Calculated properties

* MnCuTe2 in P4/mmm: GGA-PBEsol net moment 1.02 μB/atom
* TaVO4 in Cmmm: HSE net moment 0.33 μB/atom
* NiRu in P4/mmm, on the lattice of NiFe: LDA net moment 0.00 μB/atom
* Cs2TlFeF6 in Fm-3m, +1.12% shear strain between [110] and [001]: GGA-PBE net moment 0.50 μB/atom
* YFe4Al8 in I4/mmm: r²SCAN net moment 0.51 μB/atom
* Co2Pd in P-3m1, +1.5% uniaxial strain along [0001]: GGA-PBE net moment 1.26 μB/atom
* Ruddlesden–Popper Sr2FeO3F: r²SCAN net moment 0.68 μB/atom
* MnLi in Pm-3m, on the lattice of MnV: GGA-PBE net moment 1.68 μB/atom
* HgMn3S4 in P-3m1, at 1.5 GPa: r2SCAN+rVV10 net moment 0.38 μB/atom
* KFeHf2F11 in Cm: PBE+U net moment 0.27 μB/atom
* FeTiO3 in R-3, on the lattice of FeNiO3: PBE+rVV10L net moment 0.80 μB/atom
* ScBi2FeO6 in R3, +4.5% shear strain between [11-20] and [0001]: GGA-PBEsol (remark: not the ground state) net moment 0.50 μB/atom
* La2Mn2O7 in Fd-3m, on the lattice of Y2Mn2O7: GGA-PBEsol net moment 0.55 μB/atom
* magnetite (Fe3O4) in Fd-3m, -2.4% biaxial strain in the (001) plane: GGA-PBE (remark: not the ground state) net moment 1.83 μB/atom; vs lab value: unstrained Fe3O4 (inverse spinel, Fd-3m): saturation moment per atom 0.586 μB (low temperature)
* FeGeO3 in C2/c, +3% biaxial strain in the (001) plane: HSE03 net moment 0.80 μB/atom
* RbTlMnO4 in P1: r²SCAN net moment 0.14 μB/atom